Simulation summary

Ti5Te4(101) surface (#87), slab thickness = 3.4 Å; PBEsol; work function 4.34 eV
La2Cu2O5 (#55); HISS; density of states within about 0.4 eV of the Fermi level 0.182 states/eV per atom
LiSc2TaO6 (#146), neutral oxygen vacancy (4-fold site), 70-site supercell; r²SCAN; computed widest gap near the Fermi level 3.338 eV; computed gap between filled and empty levels 1.361 eV
Hf4S(001) surface (#13), slab thickness = 8.6 Å; r²SCAN; density of states within about 0.2 eV of the Fermi level 1.132 states/eV per atom
Zr3GeO (#63); vdW-DF2 (remark: doubtful: it includes the strain energy of another functional's geometry); formation energy -1.42 eV/atom
K2GeF6 (Fm-3m), (110) surface, 8.7 Å film; PBEsol; electron affinity 2.45 eV
ThZrTiO6 (#8); LDA (remark: doubtful: it includes the strain energy of another functional's geometry); energy of mixing from ThTi2O6 and ThZr2O6 in the C2/m structure 12.69 meV/atom
Zr3PtRhPdAlIn2 (#6); HSE06; formation energy -0.96 eV/atom
delafossite PdCoO2 (#166); r²SCAN (remark: doubtful: the average over energy may be far from the value at the Fermi level itself, and can even change the other way); density of states within about 0.4 eV of the Fermi level 0.196 states/eV per atom
Cu2SnCl6 (R3), sheet, 2 layers; rVV10 (remark: doubtful); ionization energy 6.20 eV
Bi2S3 (P-1), neutral S vacancy (5-fold site), 30-atom cell, S-rich; PET-OMat-S (machine-learned potential); formation energy 1.82 eV
LaCo4B (P6/mmm), Ni substituting for Co (6-fold site), 4.17% Ni; r²SCAN; density of states within about 0.4 eV of the Fermi level 0.832 states/eV per atom; spin polarisation near the Fermi level -60.23 %; net spin moment of the cell 21.9 μB; largest spin moment on one atom 1.906 μB